Simulation summary

tetragonal Au4 Ca5 Mg1 [P4/mmm, tetragonal], [001] axis strained by +2.4%, remaining dimensions unchanged by r²SCAN+D3(BJ) -> DOS within ~0.2 eV of E_F 0.677 states/eV per atom
monoclinic Hg4 Se1 Sn1 Te4 [Cm, monoclinic] by PET-OMat-S+D3(BJ) (machine-learned potential) -> formation energy from the elements -0.09 eV atom⁻¹
rhombohedral Al2 C1 In1 [R-3m, rhombohedral] by PBEsol -> DOS within ~0.2 eV of E_F 0.142 states/eV per atom, G_Hill 46.16 GPa, Young's modulus E in the Hill approximation 120.5 GPa, C11 226.6 GPa, C12 54.09 GPa, C13 19.81 GPa
trigonal F9 Ni1 Ti2 [P-3m1, trigonal] by HSE06 -> DOS within ~0.4 eV of E_F 0.135 states/eV per atom, spin polarization near the Fermi level 100 %, largest single-site spin moment (m_max) 1.819 Bohr magnetons
tetragonal Ge1 O3 Ti1 [P4mm, tetragonal], under an applied pressure of 4 GPa by AM05 -> atomic volume 11.9 Å3/atom
tetragonal As1 Ca1 Cu1 F1 [P4/nmm, tetragonal] by r²SCAN -> DOS within ~0.2 eV of E_F 0.364 states/eV per atom
monoclinic Al1 O4 W1 [C2/m, monoclinic], biaxially strained by +2.4% in the (001) plane, cell otherwise fixed by v2-sregTM (remark: doubtful) -> m_h* (harmonic average over directions) 8.128 m_0
Sr3Mg2Cu2As4 [P-3m1] by r²SCAN -> m_h* (harmonic average over directions) 0.156 m_0
Sc2Bi2TeSe [P4mm], +2% biaxial strain in the (100) plane by PET-OMAD-S (machine-learned potential) -> atomic volume 25.8 Å3/atom
triclinic C6H2B2Cl2Te4 [P-1, triclinic], under an applied pressure of 2 GPa by DD-RSH-CAM -> theoretical E_g 3.01 eV
rhombohedral Al1 C3 Cr1 Nb2 [R3m, rhombohedral] by PET-OMat-S (machine-learned potential) -> bulk modulus B 226 GPa
NiPt3Si8 [Pm-3m], +1.2% biaxial strain in the (110) plane by r²SCAN -> atomic volume 15.4 Å3/atom
tetragonal Al3 Cu4 [I4/mmm, tetragonal], +1% axial strain in the [001] direction by optPBE-vdW -> DOS within ~0.2 eV of E_F 0.199 states/eV per atom
tetragonal Ag1 Ba2 Co1 N1 [P4/mmm, tetragonal] by r²SCAN+rVV10 -> formation energy from the elements -0.39 eV atom⁻¹
tetragonal copper aluminum disulfide [P4_2/m, tetragonal] by PET-MAD-S 1.6 (machine-learned potential) -> C44 3.74 GPa, ν_VRH 0.271, aggregate compressional wave velocity V_P 2.959 km/s, transverse sound velocity v_t of the polycrystalline aggregate 1.658 km/s, Debye temperature from elastic constants 191.6 K
monoclinic Al4 Ge4 S1 Te3 [Pm, monoclinic] by LDA (remark: doubtful: it includes the strain energy of another functional's geometry) -> formation energy from the elements -0.33 eV atom⁻¹
PtSTe [F-43m] by PET-OMAD-S (machine-learned potential) -> bulk modulus B 57 GPa
rhombohedral B2 In1 O6 Tl1 [R-3, rhombohedral] by LDA -> m_h* (harmonic average over directions) 1.414 m_0
α-Ta2C [P-3m1], -4.5% biaxial strain in the (10-10) plane, other dimensions held by PBEsol -> theoretical E_g 0.00 eV [measured: unstrained Ta2C (P-3m1): band gap 0 eV (a metal, no gap)]
B8 aluminum arsenide, biaxially strained by -2% in the (0001) plane by HSE06 (remark: doubtful) -> strain energy E_s 7.956 meV atom⁻¹
trigonal As6 Bi1 Cs3 Se12 [P-3, trigonal] by PET-OMat-S (machine-learned potential) (remark: without LO-TO splitting) -> ω_max(Γ) 273 cm⁻¹
tetragonal Ag4 Ba2 Cu1 Ge3 [P-4m2, tetragonal] by r²SCAN-L (remark: doubtful) -> DOS within ~0.2 eV of E_F 0.431 states/eV per atom
Mg2Lu3In [Cmmm] by r²SCAN -> atomic volume 25.1 Å3/atom
rhombohedral Co3 Pd2 [R-3m, rhombohedral], spins antiparallel between neighbouring (11-20) planes by HSE06 -> magnetic moment per atom 0.00 μ_B/atom